Simulation summary

We ran PBEsol on Mo9PtCoCu [P4mm] and found that its ΔHf is 0.09 eV/atom.
We ran LDA (VWN) on Ag3Cu3Sn2 [Pm] and found that its electronic density of states near the Fermi level (within about 0.2 eV) is 0.255 states/eV per atom.
We ran r²SCAN on lonsdaleite-type tin and found that its GH is 25.40 GPa, its Young's modulus (Voigt–Reuss–Hill average) is 63.69 GPa, its elastic stiffness coefficient c11 is 80.22 GPa, its elastic stiffness coefficient c12 is 28.16 GPa, its elastic stiffness coefficient c13 is 19.42 GPa and its elastic stiffness coefficient c33 is 93.91 GPa. Experiment gives Sn (I41/amd) a shear modulus of 19 GPa (single crystal) and a Young's modulus of 50 GPa (293 K, annealed).
We ran r²SCAN on Pt3PdGe4 [Pm] (+1% uniaxial strain along [010]) and found that its electronic density of states near the Fermi level (within about 0.2 eV) is 0.247 states/eV per atom, its energy difference ΔE with respect to the unstrained lattice is 0.640 meV per atom and its uniaxial tensile stress (negative in compression) is 1.291 GPa.